Task: estimate the PBE result for Sn$_{2}$AuCu$_{3}$Ag$_{2}$ [Pm, no. 6] (+1% biaxial strain in the (001) plane, other dimensions held).
Answer: calculated band-gap energy 0.00 eV